[LAK on r2SCAN geometries] amorphous InGaZnO4 (cooled at 270 K/ps), O atom (bonded to 2 In and 1 Ga; to 3 In and 1 Ga without the defect; 2.30 Å from the defect) at an O vacancy (charge +2; the missing O was bonded to 2 In, 1 Ga and 1 Zn; nearest metals In at 2.3 Å, Zn at 2.5 Å, In at 3.0 Å, Ga at 3.3 Å and Ga at 3.4 Å) (remark: such values missed their lab check; a learned potential made the glass; includes a lasting rearrangement of the glass): quadrupole coupling C_Q of ¹⁷O = -4.13 MHz